rev-vdW-DF2 run on adsorbed HCOOH on Mo(110) with preadsorbed CO at 10.7 per nm², 1.12 nm² cell finished: closest O(ads)–Mo(surf) contact = 2.26 Å, internal O-C bond length of the adsorbate = 1.28 Å, internal C-H bond length of the adsorbate = 1.09 Å, internal O-H bond length of the adsorbate = 1.01 Å